1. CdZnAl4O8 (C2/m): GGA-PBE E_form -2.4 eV per atom